At the isotropic Eliashberg theory in PBEsol level, Zr2Nb4In (No. 139) shows a superconducting critical temperature T_c from the isotropic Eliashberg equations of 9.8 K.
According to DFT-r2SCAN, NiPdSi (P-62m) has a bulk modulus of 205 GPa.
According to DFT-r2SCAN, KMnTe2 (No. 119) has a shear modulus of elasticity of 9 GPa and an E-modulus of 23 GPa.
At the DFT-r2SCAN level, MgGa2N2 (01-12) (No. 156) shows a surface energy of 1.21 J m⁻².
At the AMSET without the carriers' screening of phonons (r²SCAN's bands fitted to HSE06's, with spin-orbit coupling) level, Y2Te3 (Immm) (temperature: 300, bands: hse06, carriers: electrons, doping: 19) shows an electron mobility at 300 K (AMSET) of 81 cm² V⁻¹ s⁻¹, an electron mobility μ_e at 300 K along the second-highest-mobility axis (AMSET) of 89 cm² V⁻¹ s⁻¹, a Fröhlich scattering fraction for electrons in the impurity-free crystal at 300 K of 98 %, an inverse electron lifetime due to polar phonons in the impurity-free crystal at 300 K of 70.9 per ps, an electron mobility at n = 10¹⁹ cm⁻³ and 300 K (AMSET) of 62 cm² V⁻¹ s⁻¹ and an electrical conductivity at an electron concentration of 10¹⁹ cm⁻³ and 300 K (AMSET) of 100 S/cm. As measured, Y2Te3 (Fddd) has an electron mobility of 140 cm²/(V s).
According to DFT-r2SCAN, ScAu4 (No. 87) has an electrical resistivity at 300 K of 11.0 μΩ-cm.
At the r²SCAN+rVV10 level, Ba3AsN (P63/mmc) shows a net magnetization of 0.00 μB per atom.
At the r²SCANh, of the electrons alone, at long wavelengths level, LiZn2Ga5P8H4 (I-4m2) shows a birefringence of 0.027 and a RI of 2.793.